DFT results

Formula  Space group  Case  Theory  Remark  Result  measured
BaAgGe  No. 129  -  r2SCAN+SOC  -  calculated band gap E_g 0.0 eV  -
Hf3ZnAl2  No. 123  -  r²SCAN  -  volume 18 Å^3/atom  -
SnGe2Se6  C2/m  -  r2SCAN+rVV10  doubtful: it relaxed to a cell whose proportions differ from the given one's by over 8%  bulk elastic modulus 32 GPa  -
ScAl5N6  P-4m2  -0.8% biaxial strain in the (110) plane  PBEsol  -  volume 11 Å^3/atom  -
AlGaSbBi  I212121  -  PBEsol  -  bulk elastic modulus 47 GPa  -
SrIr2Zn  R-3m  -  SevenNet-l3i5 (machine-learned potential)  -  volume 23 Å^3/atom  -
In3AlP3As  R3m  -  r²SCAN  -  orientationally averaged refractive index in the long-wavelength limit 3.062  -
ordered PtTe0.75S0.25Se  No. 8  -  r2SCAN+D3(BJ)  -  ΔH_f -0.4 eV atom⁻¹  -
reidite (zirconium(IV) silicate)  No. 88  -  HSE06+BSE  -  lowest direct exciton binding energy 0.785 eV; E_X (lowest bright state) 5.255 eV; refractive index at 589 nm including excitonic effects 2.121  ZrSiO4 (zircon): refractive index 1.923 (at 589 nm, 293 K, birefringent crystal)
Cu2Zn4AlSi  P-6m2  -  SevenNet-l3i5 (machine-learned potential)  -  volume 15 Å^3/atom  -
Al3BP3As  No. 25  -  HSE06  -  calculated lowest direct bandgap 1.490 eV  -
BeTe  P42/mnm  -  PBEsol  -  lowest q = 0 optical phonon frequency ν_opt (minus sign if imaginary) 21.47 1/cm  -
CaLiScIn  No. 216  -  LDA (VWN)  -  calculated band gap E_g 0.0 eV  -
Si3CSn2  No. 44  -  HSE06  -  lowest q = 0 optical phonon frequency ν_opt (minus sign if imaginary) 63.71 1/cm  -
LaLu3O4F4  No. 44  -  DD-PBE0+SOC  -  calculated lowest direct bandgap 5.246 eV  -
BaCu2S2  No. 141  (001) in-plane biaxial strain of -3%, no out-of-plane cell relaxation  HSE06  -  calculated band gap E_g 2.6 eV  unstrained BaCu2S2 (phase not stated): band gap 2.3 eV